hybrid DFT (HSE06) predicts that Cs2PoI6 (111) [Fm-3m] (13.5 Å film) has a valence band maximum below the vacuum level of 6.49 eV.

vdW-DF2 gives a neutral Zn antisite on the Ni site (Zn_Ni) in ZnNiCaSr [R3m] (28-atom cell, from the pure elements) (remark: doubtful: it includes the strain energy of another functional's geometry) an E_f of 0.52 eV.

r²SCAN+SOC predicts that Sn2Ag2Ba3 (010) [C2/m] (9.9 Å film) has a density of states N(E) averaged over approximately EF ± 0.2 eV of 0.573 states/eV per atom.

hybrid DFT (HSE06) gives CuKC2 [P4/mmm] a directionally averaged hole effective mass (harmonic mean) of 1.049 m_0.

HLE17 gives an ultrathin sheet of SnHfS4 [C2/c] (1 layer) an EA of 6.96 eV.

HSEsol gives RhTiP (10-10) [P-62m] (21.5 Å film) a density of states N(E) averaged over approximately EF ± 0.2 eV of 0.406 states/eV per atom.

PBEsol+DMFT gives a Ba-on-La substitution (Ba_La) in rhombohedral CuLaO3 (1 in 8) a highest long-lived on-site d-electron moment in the paramagnetic (PM) phase of 0.063 μ_B and a largest instantaneous d-shell moment m_inst of 0.933 μ_B.

DFT (r2SCAN) gives a neutral Sc vacancy defect (Vac_Sc) in Pt2RhSc [P4/mmm] (32-atom cell) a density of states N(E) averaged over approximately EF ± 0.4 eV of 0.822 states/eV per atom.

hybrid DFT (HSE06) predicts that a (100) film of Fe10Si (about 10 Å thick, with Ni for the outermost Fe) has a calculated band gap of 0.00 eV.

r²SCAN+SOC gives BiPd4InSb2 [Imm2] a density of states N(E) averaged over approximately EF ± 0.4 eV of 0.449 states/eV per atom.

BEEF-vdW gives the (010) surface of Cu2I3 [Cc] (12.3 Å film) (remark: doubtful: it includes the strain energy of another functional's geometry) a surface energy per unit area of 0.15 J/m^2.

DFT-PBEsol gives AlCo3Hf2 [P63/mmc] an atomic volume of 13.7 Å3/atom.

DFT-PBEsol gives ZnCaBa4 [P4/mmm] an elastic constant C33 of 19.13 GPa, an elastic constant C44 of 10.51 GPa, a νH of 0.232, a vL (polycrystal) of 2.495 km s⁻¹, a transverse elastic wave velocity in the polycrystal of 1.474 km s⁻¹ and a θD^el of 135.6 K.

HISS gives Cu5Ag (010) [Cmmm] (10.9 Å film) a WF of 4.40 eV.

PET-OMat-S (machine-learned potential) predicts that HgMg3Te4 [Pmm2] has a θD^el of 155.2 K.

DFT (r2SCAN) predicts that a neutral P vacancy defect (Vac_P) (site 1 of 7) in Al2Ga4InP7 [R3m] (42-atom cell, from the pure elements) has an E_f of 3.58 eV.